First-principles data

With PBEsol on HSE06 geometries, we obtain for the N_Al defect in wurtzite AlN (charge +1, spin 1/2, about Cs symmetry, nucleus: Al with 4 N at 1.86 to 2.11 Å, 3.12 Å from the atom with the most spin) a net spin on the atom (in its Voronoi cell) of 0.018 electrons.
Calculations on KC8 [Fddd] (r2SCAN structure, axes a < b < c) with HSE06 yield a product ρλ of resistivity and mean free path (constant mean free path, along a) of 14.1 ×10⁻¹⁶ Ω m², a product ρλ of resistivity and mean free path (constant mean free path, along b) of 14.0 ×10⁻¹⁶ Ω m², a product ρλ of resistivity and mean free path (constant mean free path, along c) of 209 ×10⁻¹⁶ Ω m² and a product ρλ of resistivity and mean free path (constant mean free path, from the conductivity's mean over directions) of 20.4 ×10⁻¹⁶ Ω m².
Calculations on an O atom (bonded to 1 In and 2 Ga; 3.08 Å from the defect) at interstitial H (charge +1; as a hydroxyl; nearest metals Zn at 2.5 Å, Ga at 2.5 Å, Zn at 2.5 Å, Ga at 2.7 Å and Zn at 3.0 Å) in low-density a-InGaZnO4 model with ρ = 5.53 g·cm⁻³ with LAK on r2SCAN geometries (remark: such values missed their lab check; a learned potential made the glass) yield a quadrupole coupling C_Q of ¹⁷O of 5.09 MHz.
With r2SCAN, we obtain for Mn substituting for Ir at the Σ5 (310)[001] symmetric tilt grain boundary in CsCl-type IrAl (substituting for Ir 1.3 Å from the boundary plane, one solute atom per 0.85 nm²) (remark: not checked against measurements) a segregation energy from a substitutional site in bulk IrAl (negative if bound) of -0.17 eV.
Calculations on GaN [P63mc] (wurtzite structure, in compression along [2-1-10], other stresses relaxed) with PBEsol yield a true compressive stress (at 12% compressive strain) of 44.0 GPa and a true compressive stress (at 14% compressive strain) of 53.5 GPa.
With DD-PBE0 on HSE06 geometries, we obtain for the Si_i defect in β-SiC (3C polytype, charge +1, spin 1/2, about Cs symmetry, nucleus: Si with 3 C at 1.75 to 1.95 Å and 4 Si at 2.14 to 2.48 Å, part of the defect and with the most spin) (remark: this charge is never the stable one; the state is in doubt) a net spin on the atom (in its Voronoi cell) of 0.317 electrons.
With transition-state theory on rev-vdW-DF2 on r2SCAN+rVV10 geometries, we obtain for one CO2 molecule in amorphous SiO2 (remark: not checked against measurements; a learned potential made the glass; may hold only below about 10^4 Pa; uncertain by an order of magnitude or more; a real film may be far more permeable) a log10 of the permeability in mol/(m s Pa) (dilute gas, 25 °C, median over 5 cells) of -29.9.
With r2SCAN, we obtain for a Ga atom (neighbours O at 1.87, 1.88, 1.88, 1.93 and 2.11 Å; nearest metal Ga at 3.12 Å; 5.09 Å from the defect) at an O vacancy holding one H (charge 0; as H on metal; the missing O was bonded to 3 In and 1 Ga; nearest metals In at 1.6 Å, Ga at 2.2 Å, In at 2.3 Å, In at 3.3 Å and Ga at 3.6 Å) in amorphous In-Ga oxide (In:Ga = 1:1) (remark: not checked against measurements; a learned potential made the glass; this method's Ga and In couplings were 30 to 70% too small in two measured radicals; the isotropic part lacks core polarization; this form is never the stable one in HSE06) an isotropic ⁶⁹Ga hyperfine coupling of 26.6 MHz, a principal ⁶⁹Ga hyperfine value (smallest in size) of 24.6 MHz, a principal ⁶⁹Ga hyperfine value (middle in size) of 25.0 MHz and a principal ⁶⁹Ga hyperfine value (largest in size) of 30.2 MHz.
With r2SCAN+rVV10, we obtain for adsorbed HBr on fluorinated bixbyite-phase In2O3(111) with a bridging F density of 3.4 nm⁻² (molecular adsorption, coverage 0.56 nm⁻²) (remark: at best metastable, as a reacted form is lower in r2SCAN+rVV10) a deformation energy of the surface of 0.04 eV, a deformation energy of the adsorbate of 0.00 eV, an interaction energy of the deformed adsorbate and surface of -0.57 eV, a nonlocal dispersion term of the adsorption energy of -0.17 eV, a zero-point energy change on adsorption of 0.04 eV and a highest harmonic wavenumber of the adsorbate of 2569 cm-1.
Calculations on the reaction HfCl4 → HfCl3* + Cl* at a full inhibitor layer of N,N-dimethylaniline (bound by PhNMe2 → C8H10N* + ½ H2; 1.9 per nm²) on clean (0001) facet of Ru (cell footprint 1.57 nm², gas pressure set to 10 Pa) with transition-state theory on optB88-vdW//r2SCAN+rVV10 (remark: not checked against measurements; from a constrained structure, not a true saddle; the inhibitors move aside, over an unknown barrier; the top may be a constrained point on the way into the layer; with estimated vibrations) yield a Arrhenius activation energy of the reaction from the adsorbed state (250 °C) of 1.35 eV, a log10 of the rate constant of the reaction from the adsorbed state in s⁻¹ (250 °C) of 0.0, a log10 of the reverse rate constant in s⁻¹ (250 °C) of 6.3 and a log10 of the forward rate per site in s⁻¹, ignoring the reverse reaction (250 °C) of -6.9.
Calculations on an O atom (bonded to 1 In and 3 Zn; 3.84 Å from the defect) at interstitial H (charge -1; as a hydroxyl; nearest metals Zn at 2.3 Å, Zn at 2.5 Å, In at 2.5 Å, In at 2.8 Å and Ga at 3.0 Å) in amorphous mixed oxide of indium, gallium and zinc in the atomic proportions 3:1:1 with HSE06 on r2SCAN geometries (remark: such values missed their lab check; a learned potential made the glass; metals trap two of the electrons, and in HSE06 such forms are almost never as stable as charge +1; includes a lasting rearrangement of the glass) yield a quadrupole coupling C_Q of ¹⁷O of 3.36 MHz.
Calculations on an isolated Ru adatom on W(110) whose top layer contains In at a fraction of 1/4 with PBEsol (remark: not checked against measurements; the added element's arrangement is assumed) yield a hopping diffusion barrier in the easiest direction of 1.842 eV and a barrier for exchange with a surface atom of 2.093 eV.
With PBEsol, we obtain for Sc-substituted wurtzite GaN (33.3% cation-site substitution) (stress-free, Ga32Sc16N48 SQS supercell, one configuration) (remark: not checked against measurements) an electromechanical coupling kt² of 9.6 %.
With r2SCAN, we obtain for interstitial O2 in amorphous Ga-Zn-O (Ga:Zn = 2:1) (adjacent to a void, where the 0 charge state is a spin-triplet O2 molecule with one O coordinated to Zn at 2.34 Å and the other to no cation, E_F at the conduction band edge, with respect to gaseous O2) (remark: a learned potential made the glass; not checked against measurements, and a related check on crystals missed; without dispersion; one site in one model; includes a lasting rearrangement of the glass) a formation energy (charge 0) of 0.74 eV.
With r2SCAN-D4//PBE0-D3(BJ), we obtain for the gas-phase reaction Ga(OEt) → Ga(OH) + C2H4 (remark: not checked against measurements) a reaction enthalpy at 298 K of 61.0 kJ/mol.
With PBEsol, we obtain for boron atoms randomly occupying carbon lattice sites in hexagonal WC [P-6m2, no. 187] (concentration 24% on the carbon sublattice, 11.8 per 100 sites overall) a density of 15.5 g/cm³ and a volume change from the perfect crystal with as many sites (uncertain by 0.5 points or more) of 2.0 %.
With r2SCAN+rVV10, we obtain for HfCl4 adsorbed on a full inhibitor layer of 2,2,6,6-tetramethyl-3,5-heptanedione (enol) (bound by Hthd + OH* → C11H19O2* + H2O; 1.7 per nm²) on amorphous HfO2 with 6.7 OH/nm² (1.19 nm² supercell) (remark: not checked against measurements; one patch of a glass that a learned potential made) a molecular adsorption energy (negative if bound) of -0.43 eV.
Calculations on intact adsorbed AlEt3 on Mo(110), with half a layer of O in threefold hollows (2×1) (coverage 0.89 per nm²) with r2SCAN on r2SCAN+rVV10 geometries (remark: at best metastable, as a reacted form is lower) yield a work function with the adsorbate of 4.60 eV.
With harmonic transition-state theory on r2SCAN+rVV10//rev-vdW-DF2, we obtain for Ta(NH3)Br2* → TaBr2* + NH3* on the N-terminated ε-TaN(10-11) surface (remark: the same calculation in rev-vdW-DF2 missed its lab check on barriers) a log10 of the forward rate constant in s⁻¹ (200 °C) of 6.4, a log10 of the forward rate constant in s⁻¹ (300 °C) of 7.4, a log10 of the forward rate constant in s⁻¹ (400 °C) of 8.1 and a log10 of the backward rate constant in s⁻¹ (300 °C, per site at unit coverages) of 4.4.
With ωB97M-V//ωB97X-D3(BJ), we obtain for the gas-phase dissociation Ru(PMe3) → Ru + PMe3 (remark: not checked against measurements; an atom's spin-orbit lowering may be too small) a bond dissociation energy at 0 K of 1.61 eV.
Calculations on the coincidence interface of Mo(110) with two sheets of graphene (surface cell ratio 16:22, relative rotation 6.2°, residual graphene strain -0.1% / -2.6%) with r2SCAN (remark: this method missed its lab check; an idealized interface; a lower structure may exist) yield a work of adhesion of 0.40 J/m².
Calculations on the Zn_Si defect in sinoite (Si2N2O) (spin-polarized, total moment 3 μB at charge state +1 and 2 μB at charge state 0, not the lowest-energy structure but a metastable one at charge state 0) with r2SCAN (remark: the spin is unsure; this method missed its lab check) yield a transition level above valence band (+1/0) of 0.03 eV and a transition level below conduction band (+1/0) of 5.60 eV.
With LAK on r2SCAN+rVV10 geometries, we obtain for 2H-WSe2 (P63/mmc) with Nb on 4.17% of the W sites (6.7×10²⁰ cm⁻³) (bulk layered crystal, periodic array of neutral dopants, at the undoped r2SCAN+rVV10 lattice, no spin-orbit coupling) (remark: not checked against measurements) a band velocity relative to the undoped band's (corrected for the array's band folding, at the Fermi surface) of 0.96, a spectral weight kept by the unfolded band (at the Fermi surface) of 86 %, a share of the band on Nb (at the Fermi surface) of 6.7 % and a share of the band on the replaced atom before doping (at the Fermi surface) of 3.1 %.
With CCSD(T)//ωB97X-D3(BJ), we obtain for gaseous AlEt2Cl (name: chlorodiethylaluminium) a vertical ionization energy of 9.57 eV and an adiabatic ionization energy of 8.87 eV.
Calculations on the gas-phase reaction RuI3 + NH3 → RuI2(NH2) + HI with PBE0-D3(BJ) (remark: not checked against measurements; the saddle lies below the separated products; the products need a change of spin; the barrier from the reactants' complex may be much higher) yield an activation enthalpy at 298 K (one step, from separated reactants) of 76.5 kJ/mol and an activation entropy at 298 K and 1 bar (one step, from separated reactants) of -133 J/(mol K).
With r2SCAN, we obtain for C on O's site in monoclinic ZrO2 [P21/c] (in its lowest form at each charge) (remark: not checked against measurements) a lowest principal value of the elastic dipole (positive if it expands the crystal) (charge -2, Fermi level at the valence band top) of 6.2 eV, a middle principal value of the elastic dipole (positive if it expands the crystal) (charge -2, Fermi level at the valence band top) of 7.0 eV and a highest principal value of the elastic dipole (positive if it expands the crystal) (charge -2, Fermi level at the valence band top) of 16.1 eV.
Calculations on the Mo_Ni defect in MnP-type NiSi [Pnma, no. 62] with RPBE (remark: not checked against measurements) yield a lowest principal value of the elastic dipole (positive if it expands the crystal) of 4.1 eV, a middle principal value of the elastic dipole (positive if it expands the crystal) of 8.3 eV and a highest principal value of the elastic dipole (positive if it expands the crystal) of 10.7 eV.
Calculations on antiparallel bilayer SnS2 with eclipsed interfacial anions (AbC CbA stacking) (out-of-plane pressure of 4 GPa, stacking labeled bottom to top, anions in uppercase) with HSE06-D3(BJ) on r2SCAN+rVV10 geometries (remark: not checked against measurements; sensitive to the layer spacing, which this method didn't relax) yield an energy (enthalpy) relative to AbC AcB stacking of 315.05 meV per unit cell.
Calculations on Re lattice sites left vacant at random in tetragonal Re2Al [I4/mmm, no. 139] (concentration 9% on the rhenium sublattice, 6.2 per 100 sites overall) with LDA on PBEsol geometries yield a density of states at the Fermi level of 0.51 states/(eV atom).
Calculations on the ligand transfer F* + AlCl(CH3)2 → Cl* + AlF(CH3)2, which hands Cl to a top Al atom (originally bonded to 3 O and 3 F; already with 1 Cl in place of as many F) on fluorinated α-Al2O3(0001) with 15.3×10¹⁴ F/cm² (1.37 nm² surface cell) with HSE06-D3(BJ)//r2SCAN+rVV10 (remark: r2SCAN+rVV10 missed its lab check on barriers; a lower path may exist; a surface atom is also pulled from its site; the product has a lower form) yield an overall barrier (largest rise from any state to a later one, desorption included) of 2.61 eV.
With r2SCAN, we obtain for nitrogen incorporated in place of oxygen in an amorphous oxide of In, Ga and Zn in the atomic ratio 2:3:1 (at the oxygen site bound to gallium at 1.87 and 2.04 Å and to indium at 2.26 and 2.41 Å prior to defect formation) (remark: a learned potential made the glass; not checked against measurements, and a related check on crystals missed; the RPA puts such levels lower in energy; one site in one model; may include the glass's own relaxation) a transition level below conduction band (+1/-1) of 1.06 eV.
Calculations on the gas-phase protolysis MoF6 + CH3OH → Mo(CH3O)F5 + HF with r2SCAN-D4//ωB97X-D3(BJ) (remark: the same calculation in ωB97M-V missed its lab check on transition metals' reaction enthalpies) yield a reaction enthalpy at 298 K of -29.4 kJ/mol.